Computed values

The (0001) surface of Sc6WO12 in R-3 was studied in HSE06, with the vacuum from r2SCAN, where its electron affinity by HSE06 equals 2.98 eV and its ionisation energy by HSE06 at the most stable face equals 7.77 eV.